{"compound": "AuLa2Zn2", "space_group": "C2/m", "method": "r2SCAN", "Au-site Vzz [×10²¹ V/m²]": 32.6, "Au-site field-gradient asymmetry parameter": 0.39, "magnitude of the Au quadrupole coupling constant [MHz]": 431, "highest-frequency Au NQR line [MHz]": 221}
{"compound": "AuPoSb", "space_group": "C2/c", "method": "r2SCAN+rVV10", "Au-site Vzz [×10²¹ V/m²]": 22.0, "Au-site field-gradient asymmetry parameter": 0.62, "magnitude of the Au quadrupole coupling constant [MHz]": 291, "highest-frequency Au NQR line [MHz]": 154}
{"compound": "LaPd2PtSi", "space_group": "I4mm", "method": "r2SCAN", "Pt-site Vzz [×10²¹ V/m²]": -29.2, "Pt-site field-gradient asymmetry parameter": 0.00}
{"compound": "Ni2PtGe", "space_group": "Cmcm", "method": "r2SCAN", "Pt-site Vzz [×10²¹ V/m²]": -2.26, "Pt-site field-gradient asymmetry parameter": 0.42}
{"compound": "AuMg4Sn2", "space_group": "Cmmm", "method": "r2SCAN", "Au-site Vzz [×10²¹ V/m²]": -17.4, "Au-site field-gradient asymmetry parameter": 0.58, "magnitude of the Au quadrupole coupling constant [MHz]": 231, "highest-frequency Au NQR line [MHz]": 122}
{"compound": "In2IrSn", "space_group": "Cmcm", "method": "r2SCAN", "Ir-site Vzz [×10²¹ V/m²]": 7.30, "Ir-site field-gradient asymmetry parameter": 0.81, "magnitude of the Ir quadrupole coupling constant [MHz]": 144, "highest-frequency Ir NQR line [MHz]": 79.5}
{"compound": "Ba3Pt2", "space_group": "R-3c", "method": "r2SCAN", "Pt-site Vzz [×10²¹ V/m²]": -5.54, "Pt-site field-gradient asymmetry parameter": 0.00}
{"compound": "Cu3GaPt2", "space_group": "C2/c", "method": "r2SCAN", "Pt-site Vzz [×10²¹ V/m²]": -24.4, "Pt-site field-gradient asymmetry parameter": 0.40}
{"compound": "Hf2ZrCoIr2Al3", "space_group": "Amm2", "method": "r2SCAN", "Hf-site Vzz [×10²¹ V/m²]": 15.4, "Hf-site field-gradient asymmetry parameter": 0.02, "magnitude of the Hf quadrupole coupling constant [MHz]": 1256, "highest-frequency Hf NQR line [MHz]": 269}
{"compound": "AcAgHg", "space_group": "P-6m2", "method": "r2SCAN", "Hg-site Vzz [×10²¹ V/m²]": 38.6, "Hg-site field-gradient asymmetry parameter": 0.00}
{"compound": "FePt2", "space_group": "I4/mmm", "method": "r2SCAN", "Pt-site Vzz [×10²¹ V/m²]": 7.36, "Pt-site field-gradient asymmetry parameter": 0.00}
{"compound": "FeIr5V4", "space_group": "P4/mmm", "method": "r2SCAN", "Fe-site Vzz [×10²¹ V/m²]": -0.58}
{"compound": "CaF6HgTl2", "space_group": "P-1", "method": "r2SCAN", "Hg-site Vzz [×10²¹ V/m²]": 7.10, "Hg-site field-gradient asymmetry parameter": 0.79, "magnitude of the Hg quadrupole coupling constant [MHz]": 66.4, "highest-frequency Hg NQR line [MHz]": 36.5}
{"compound": "Ge3Ir2Ni", "space_group": "R-3c", "method": "r2SCAN", "Ir-site Vzz [×10²¹ V/m²]": -24.1, "Ir-site field-gradient asymmetry parameter": 0.00}
{"compound": "CuIn5IrLa", "space_group": "Imm2", "method": "r2SCAN", "Ir-site Vzz [×10²¹ V/m²]": -1.56, "Ir-site field-gradient asymmetry parameter": 0.80}
{"compound": "BaAuScSe3", "space_group": "P21/m", "method": "r2SCAN+rVV10", "Au-site Vzz [×10²¹ V/m²]": 12.7, "Au-site field-gradient asymmetry parameter": 0.17}
{"compound": "IrMnZr2", "space_group": "P4/mmm", "method": "r2SCAN", "Mn-site Vzz [×10²¹ V/m²]": 0.19}
{"compound": "Ta3Pd2Pt2", "space_group": "Cmmm", "method": "r2SCAN", "Pt-site Vzz [×10²¹ V/m²]": 7.37, "Pt-site field-gradient asymmetry parameter": 0.90}
{"compound": "GeIrTe", "space_group": "P21/c", "method": "r2SCAN", "Ir-site Vzz [×10²¹ V/m²]": 12.7, "Ir-site field-gradient asymmetry parameter": 0.18}
{"compound": "Br6HgK2Zn", "space_group": "R3", "method": "r2SCAN+rVV10", "Hg-site Vzz [×10²¹ V/m²]": 49.0, "Hg-site field-gradient asymmetry parameter": 0.00, "magnitude of the Hg quadrupole coupling constant [MHz]": 458, "highest-frequency Hg NQR line [MHz]": 229}
{"compound": "CaIrO6Tl2", "space_group": "P21/c", "method": "r2SCAN", "Ir-site Vzz [×10²¹ V/m²]": -21.1, "Ir-site field-gradient asymmetry parameter": 0.30, "magnitude of the Ir quadrupole coupling constant [MHz]": 416, "highest-frequency Ir NQR line [MHz]": 211}
{"compound": "K3BiOs2O9", "space_group": "P-3m1", "method": "r2SCAN", "Bi-site Vzz [×10²¹ V/m²]": -2.38, "magnitude of the Bi quadrupole coupling constant [MHz]": 24.3, "highest-frequency Bi NQR line [MHz]": 4.06, "Os-site Vzz [×10²¹ V/m²]": -3.52, "Os-site field-gradient asymmetry parameter": 0.00}
{"compound": "La2PdPtSn4", "space_group": "Amm2", "method": "r2SCAN", "Pt-site Vzz [×10²¹ V/m²]": -1.76, "Pt-site field-gradient asymmetry parameter": 0.62}
{"compound": "Sc3SiN", "space_group": "Cmcm", "method": "r2SCAN", "Si-site Vzz [×10²¹ V/m²]": 4.47, "Si-site field-gradient asymmetry parameter": 0.25, "N-site Vzz [×10²¹ V/m²]": 0.47, "N-site field-gradient asymmetry parameter": 0.66, "magnitude of the N quadrupole coupling constant [MHz]": 0.232, "highest-frequency N NQR line [MHz]": 0.212}